* amorphous In-Zn oxide (In:Zn = 1:1), Zn atom (bonded to 4 O; 3.95 Å from the defect) at interstitial H (charge +1; as a hydroxyl; nearest metals Zn at 2.5 Å, Zn at 2.6 Å, Zn at 2.6 Å, In at 2.6 Å and In at 2.8 Å): LAK on r2SCAN geometries (remark: such values missed their lab check; a learned potential made the glass; the sign means little, as η is near 1) electric quadrupole interaction constant C_Q(⁶⁷Zn) 23.7 MHz
* P42/nmc tetragonal ZrO2, Tm on 6.25% of cation sites, compensating O vacancies on 1.56% of O sites, 0 GPa, Zr30Tm2O63 quasirandom supercell, single configuration: HSE (remark: not checked against measurements) mean optical dielectric constant 4.68